1. α-cristobalite SiO2(101) with 4.9 single silanols per nm², band of the rock of CH3 bonded to Si (the highest in wavenumber of 3 such; 3 modes per cell) at the reacting site before the step O-SiMe3* + SiH2(NEt2)2 → O-SiH2(NEt2)* + SiMe3(NEt2) (earlier: SiMe3(NMe2) binds at O-H and loses NMe2 as HNMe2), 1.6 nm² cell: r²SCAN+rVV10 (remark: such values missed their lab check in r2SCAN+rVV10) harmonic wavenumber (intensity-weighted mean) 858 cm-1, harmonic wavenumber with D in place of H 751 cm-1
2. β-Si3N4(0001) with 6.0 NH2 and 6.0 NH per nm², band of the scissor of NH2 bonded to Hf and Si (mixed with the scissor of NH2 bonded to Hf; scissor of NH2 bonded to Si; 2 modes per cell) at the reacting site after the step N-HfCl(NH2)2* + NH3 → N-Hf(NH2)3* + HCl (earlier: HfCl4 binds at N-H and loses Cl as HCl, then NH3 replaces the grafted group's Cl with NH2, releasing HCl (twice)), 1.5 nm² cell: r²SCAN+rVV10 (remark: such values missed their lab check in r2SCAN+rVV10; the product may have lower forms) harmonic wavenumber (intensity-weighted mean) 1572 cm-1, harmonic wavenumber with D in place of H 1164 cm-1
3. clean (-111) facet of m-HfO2, band of the C-H stretch of CH3 bonded to Si (one mode per cell) at the reacting site after the step SiMe2(NMe2)2 → SiMe2(NMe2)* + NMe2*, 1.3 nm² cell: GGA-PBEsol (remark: such values missed their lab check in r2SCAN+rVV10; the product may have lower forms) harmonic wavenumber 2999 cm-1
4. Si(100)-(2×1), with one H on each dimer atom, band of the rock of CH3 bonded to C (mixed with the skeletal bend at C bonded to two C and O; 8 modes per cell) at the reacting site after the step Si-H* + Ir(acac)3 → Si-Ir(acac)2* + Hacac, 1.2 nm² cell: rev-vdW-DF2 (remark: the product may have lower forms) harmonic wavenumber (intensity-weighted mean) 999 cm-1